Calculated properties

r2SCAN + harmonic transition-state theory run on a regular Ge-O bond near the interface of GeO2 on Ge(001), 1.4 Å into the amorphous GeO2 from interface 1, total charge 0, reaction: among the atoms of Ge-O + H2O, a step that breaks Ge-O and O-H and forms Ge-O and O-H (remark: one path at one site in one model; a more direct path may be much lower; more than one step, with one saddle converged; only H's modes are counted; no tunnelling; not checked against measurements) finished: hydrogen-to-deuterium isotope effect on the forward reaction rate at 125 °C = 3.9, hydrogen-to-deuterium isotope effect on the forward reaction rate at 400 °C = 2.4, reverse H/D kinetic isotope effect at 125 °C = 3.4, reverse H/D kinetic isotope effect at 400 °C = 2.3
r2SCAN + harmonic transition-state theory run on oxygen vacancy (V_O) close to the interface of ZnO(11-20) with amorphous Al2O3, 3.8 Å into the ZnO from interface 1, total charge +2, reaction: H in the O vacancy + H on a nearby anion → the vacancy + H2 (remark: one path at one site in one model; only H's modes are counted; no tunnelling; not checked against measurements) finished: hydrogen-to-deuterium isotope effect on the forward reaction rate at 125 °C = 3.1, hydrogen-to-deuterium isotope effect on the forward reaction rate at 400 °C = 2.1, reverse H/D kinetic isotope effect at 125 °C = 2.5, reverse H/D kinetic isotope effect at 400 °C = 2.2
r2SCAN + harmonic transition-state theory run on threefold-coordinated Ga atom with one dangling bond and three N neighbours, near the interface between SiO2 and GaN(1-100), 0.7 Å into the GaN from interface 2, total charge 0, reaction: Ga• + HF → Ga-F + H (remark: one path at one site in one model; an end point may not be fully relaxed; more than one step, with one saddle converged; only H's modes are counted; no tunnelling; not checked against measurements) finished: hydrogen-to-deuterium isotope effect on the forward reaction rate at 125 °C = 7.7, hydrogen-to-deuterium isotope effect on the forward reaction rate at 400 °C = 3.3, reverse H/D kinetic isotope effect at 125 °C = 1.5, reverse H/D kinetic isotope effect at 400 °C = 1.4
r2SCAN + harmonic transition-state theory run on O vacancy in the near-interface region of La-doped HfO2/SiO2 on Si(001), 1.0 Å into the amorphous HfO2 from interface 2, the first interface of SiO2 with HfO2, total charge 0, reaction: the O vacancy + H2 → 2 H on its cations (remark: one path at one site in one model; only H's modes are counted; no tunnelling; not checked against measurements) finished: hydrogen-to-deuterium isotope effect on the forward reaction rate at 125 °C = 3.5, hydrogen-to-deuterium isotope effect on the forward reaction rate at 400 °C = 2.5, reverse H/D kinetic isotope effect at 125 °C = 2.5, reverse H/D kinetic isotope effect at 400 °C = 1.8
r2SCAN + harmonic transition-state theory run on near-interface regular Si–O bond, a-La2O3 on a-SiO2, 2.7 Å into the amorphous SiO2 from interface 1, total charge 0, reaction: Si-O + HCl → Si-Cl + H-O (remark: one path at one site in one model; only H's modes are counted; no tunnelling; not checked against measurements) finished: hydrogen-to-deuterium isotope effect on the forward reaction rate at 125 °C = 1.9, hydrogen-to-deuterium isotope effect on the forward reaction rate at 400 °C = 1.7, reverse H/D kinetic isotope effect at 125 °C = 3.2, reverse H/D kinetic isotope effect at 400 °C = 2.2
r2SCAN + harmonic transition-state theory run on Si3≡Si• dangling bond near the HfO2/Si(001) interface, 0.7 Å into the Si from interface 2, the lower (001) face of Si against HfO2, total charge 0, reaction: Si-H + NH3 → Si-NH2 + H2 (remark: one path at one site in one model; an end point may not be fully relaxed; more than one step, with one saddle converged; only H's modes are counted; no tunnelling; not checked against measurements) finished: hydrogen-to-deuterium isotope effect on the forward reaction rate at 125 °C = 1.7, hydrogen-to-deuterium isotope effect on the forward reaction rate at 400 °C = 1.5
r2SCAN + harmonic transition-state theory run on regular O atom near the interface of amorphous SiO2 on rutile SnO2(101), 5.8 Å into the amorphous SiO2 from interface 1, total charge +1, reaction: O-H → H on another O, sought towards the channel's middle (remark: one path at one site in one model; only H's modes are counted; no tunnelling; not checked against measurements) finished: hydrogen-to-deuterium isotope effect on the forward reaction rate at 125 °C = 3.7, hydrogen-to-deuterium isotope effect on the forward reaction rate at 400 °C = 2.3, reverse H/D kinetic isotope effect at 125 °C = 3.4, reverse H/D kinetic isotope effect at 400 °C = 2.2
r2SCAN + harmonic transition-state theory run on near-interface N dangling bond with three Ga back bonds for SiO2 on polar-oriented Al0.25Ga0.75N, 0.9 Å into the Al0.25Ga0.75N from interface 2, the N face, (000-1), of Al0.25Ga0.75N against SiO2, total charge 0, reaction: N-H → bare N + H on a nearby anion (remark: one path at one site in one model; only H's modes are counted; no tunnelling; not checked against measurements) finished: hydrogen-to-deuterium isotope effect on the forward reaction rate at 125 °C = 4.0, hydrogen-to-deuterium isotope effect on the forward reaction rate at 400 °C = 2.4, reverse H/D kinetic isotope effect at 125 °C = 4.0, reverse H/D kinetic isotope effect at 400 °C = 2.4